Computed values

When trigonal Nb₃TeIBr₃Cl₃ (P3m1) is calculated with r²SCAN, the r2SCAN high-frequency relative permittivity is 6.13.